## MgLa6Al (P4/mmm, tetragonal), +3% uniaxial strain along [001]
r2SCAN+D3(BJ)-ATM results
computed band gap E_g: 0.0 eV

## Sc2InGa3N6 (Amm2, orthorhombic)
PBE results
length of lattice vector a: 4.497 Å
lattice constant b: 4.500 Å
c-axis lattice parameter: 13.10 Å
volumetric mass density: 6.239 g/cc
average nearest-neighbor distance ⟨d_NN⟩: 2.113 Å

## ordered Ga0.8Al0.2P0.2Sb0.8 (Cm, monoclinic)
PW91 results
remark: doubtful: the gap is so narrow that the bands may be crossed or inverted
computed band gap E_g: 0.0 eV

## Al3P2N (Cmc2_1, orthorhombic)
PET-OMAD-S (machine-learned potential) results
lowest optical phonon frequency at Γ (imaginary shown as negative): 108.2 cm^-1

## LiInSe2 (Pna21), -3% biaxial strain in the (010) plane, other dimensions held
PBEsol results
CBM effective mass: 0.21 mₑ

## CuAu-ordered Al0.5Ga0.5As (P-4m2, tetragonal), +3% biaxial strain in the (110) plane, other dimensions held
PBE+D3 results
computed band gap E_g: 0.5 eV

## Na3PS2Se2 (Fmm2, orthorhombic)
PET-OMAD-S (machine-learned potential) results
formation energy from the elements: -0.8 eV per atom

## Fe2CoPd (Pmmm, orthorhombic)
PET-OMat-S (machine-learned potential) results
remark: without LO-TO splitting
top zone-centre optical mode: 232 cm^-1

## tungsten(IV) sulfide (WS2), two-dimensional crystal, +2% uniaxial strain in its plane, at right angles to a shortest lattice vector
PW91 results
lowest optical phonon frequency at Γ (imaginary shown as negative): 280.8 cm^-1

## In2Hf2O5Se2 (I4/mmm, tetragonal), at 4 GPa
PET-OMAD-S (machine-learned potential) results
V/N: 16 Å3/atom

## NaLiNb2O6 (R3)
PBE results
CBM effective mass: 1.50 mₑ

## PbCdSSe (P63mc)
PBE results
remark: doubtful
mean electronic dielectric constant ε_∞: 8.293
orientationally averaged refractive index in the long-wavelength limit: 2.880

## Al4AsSb2P (Pm)
PBEsol results
remark: doubtful: it includes the strain energy of another functional's geometry
formation energy from the elements: -0.3 eV per atom

## TiWO5 (Pmn2_1, orthorhombic)
PW91 results
remark: doubtful: it includes the strain energy of another functional's geometry
formation energy from the elements: -2.5 eV per atom

## CuCd4P3 (P-6m2, hexagonal), at 1 GPa
PBE results
N(E) within ~0.2 eV of E_F: 0.308 states/eV per atom

## YAl3C3 (P6_3/mmc, hexagonal)
r²SCAN results
formation energy from the elements: -0.5 eV per atom

## Co3Fe (Pm-3m)
LDA results
N(E) within ~0.2 eV of E_F: 1.228 states/eV per atom
mean Fermi speed: 2.972 10⁵ m/s
degree of spin polarisation around E_F: -52.14 %
largest local spin magnetic moment μ_spin: 2.485 μ_B

## TaNbSe5 (Amm2, orthorhombic)
SevenNet-l3i5 (machine-learned potential) results
formation energy from the elements: -0.4 eV per atom

## CrFe2 (Fmmm, orthorhombic)
SevenNet-l3i5 (machine-learned potential) results
remark: doubtful: it relaxed to a cell whose proportions differ from the given one's by over 8%
shear modulus (VRH average): 52.22 GPa
E_Hill: 137.0 GPa

## CrMnZnAl9 (P-6m2, hexagonal)
SevenNet-0 (machine-learned potential) results
incompressibility: 98 GPa

## α-quartz germanium(IV) oxide (P3_121, trigonal)
PBEsol results
ΔE relative to P3221: 0.00 meV atom⁻¹

## IrPt (R-3m, rhombohedral), +3% biaxial strain in the (10-10) plane, other dimensions held
MACE-MPA-0 (machine-learned potential) results
lowest optical phonon frequency at Γ (imaginary shown as negative): 68.44 cm^-1

## ordered PbSe0.25S0.75 (Pm-3m, cubic)
WC results
lowest optical phonon frequency at Γ (imaginary shown as negative): 34.02 cm^-1

## luzonite Al0.25Ga0.75As
WC results
computed smallest valence-to-conduction band gap at the same k-point: 0.682 eV
expt.: Al0.25Ga0.75As (alloy, F-43m): band gap 1.81 eV (film, 300 K, direct, reflectivity)

## PdNiGeSi (Pmn2_1, orthorhombic), -1% biaxial strain in the (001) plane
PBEsol results
V/N: 14 Å3/atom

## NbMo (Cmm2, orthorhombic)
PBEsol results
V/N: 16 Å3/atom

## silicon(IV) oxide (SiO2) (P1, triclinic), -0.5% biaxial strain in the (001) plane
PET-MAD-S 1.6 (machine-learned potential) results
strain energy per atom: 0.247 meV atom⁻¹
half-trace of the in-plane stress tensor (compression negative): -0.448 GPa

## GeZrO3 (I4/m, tetragonal), at 0.5 GPa
LDA results
computed smallest valence-to-conduction band gap at the same k-point: 1.746 eV

## RhCo (P-6m2), +3% biaxial strain in the (0001) plane, other dimensions held
PET-OMat-S (machine-learned potential) results
lowest optical phonon frequency at Γ (imaginary shown as negative): 156.1 cm^-1

## ScPb2TaO6 (Amm2, orthorhombic), -1% biaxial strain in the (001) plane
rev-vdW-DF2 results
computed band gap E_g: 2.9 eV

## MgHg2BeS4 (P3m1, trigonal)
PBEsol results
remark: doubtful: the gap is so narrow that the bands may be inverted
CBM effective mass: 0.10 mₑ

## cubic thallium monoiodide
rev-vdW-DF2 results
incompressibility: 21 GPa
expt.: TlI (Cmcm): bulk modulus 17.1 GPa